Crystal; Case; Theory; Remark; Emission width at 0 K (electron capture at charge +1) [eV]; Emission width at 0 K (hole capture at charge 0) [eV]
Si-I; Te on a lattice site, net magnetization 1 μB (q = +1), 0 μB (q = 0); HISS; such values missed their lab check; 0.05; 0.06